Computed values

[PBEsol] trigonal LiCuIBr in #156: arithmetic mean of the Voigt and Reuss shear moduli = 8.89 GPa, isotropic Young's modulus in the Voigt–Reuss–Hill (VRH) scheme = 24.16 GPa, C11 = 48.80 GPa, C12 = 27.68 GPa, C13 = 17.97 GPa
[WC] B1 CrN (remark: not the ground state): net spin moment = 1.0 μB per atom